DFT results

Ta$_2$Nb$_2$CN (No. 156) by PBEsol → elastic constant C33 458.5 GPa, elastic constant C44 109.5 GPa, Drude plasma energy (mean over directions) 4.979 eV, Drude plasma energy (in the basal plane) 4.785 eV, Drude plasma energy (along c) 5.347 eV, resistivity times mean free path, ρλ (mean over directions) 11.54 10⁻¹⁶ Ω m²
CoPtNiAl$_3$ (No. 99) by PBEsol → elastic constant C33 225.2 GPa, elastic constant C44 113.9 GPa, Poisson's ratio (Hill average) 0.327, longitudinal speed of sound in a polycrystal 5.745 km/s, transverse speed of sound in a polycrystal 2.915 km/s, elastic Debye temperature 419.9 K